Simulation summary

Formula & Symmetry & Case & Method & Result \\
\hline
NbVO5 & Pnma & Sn substituting for V, 1 in 4 & PBEsol & a 12.02 angstrom; unit-cell parameter b 5.597 angstrom; c lattice constant 7.060 angstrom; mean dopant–neighbour distance over the 4 closest atoms 1.913 angstrom; change in average atomic volume 3.041 % \\
HfNiGeSi & Pmn21 & (100) surface, 3.9 Å film & PBEsol & surface formation energy 1.48 J/m2 \\
orthorhombic copper monosulfide & - & (0 0 1) slab, 5.5-Å-thick slab & PBEsol & E$_{vac}$ − E$_F$ 4.83 eV \\
Ca-Hg compound Ca$_3$Hg$_2$ & #127 & (1 0 0) slab, 8.4-Å-thick slab & PBEsol & mean nearest-neighbour (NN) spacing 3.087 angstrom; distance between the top and bottom atomic planes of the slab 6.678 angstrom; shortest interatomic distance d$_{min}$ 3.051 angstrom \\